At the r2SCAN with HSE06's shift level, amorphous Sb27As17Ge12Se44 (remark: a learned potential made the glass; this method failed a lab check: Tauc gap, between like materials) shows a computed Tauc gap of 1.03 eV. At the r2SCAN+rVV10 level, melt-quenched amorphous In₂O₃–SnO₂ (51.5 mol% In₂O₃, 48.5 mol% SnO₂) (remark: a learned potential made the glass) shows a density of 6.753 g/cm³, a Young's modulus of 111 GPa, a mean coordination of the cations of 5.69, a mean bond length of 2.130 Å and a formation energy of -1.76 eV/atom. According to DFT-r2SCAN, melt-quenched amorphous (Nb₂O₅)₀.₃₄₂(TiO₂)₀.₃₆₂(ZrO₂)₀.₂₉₅ (remark: a learned potential made the glass) has a static dielectric constant of 26.5. According to r2SCAN+rVV10, melt-quenched amorphous Si₀.₆₂Al₀.₂₂Ba₀.₁₆O₀.₆₆N₀.₇₁ (remark: a learned potential made the glass) has a density of 3.411 g/cm³, a Young's modulus of 122 GPa, a mean coordination of the cations of 4.61, a mean bond length of 2.044 Å and a formation energy of -2.06 eV/atom.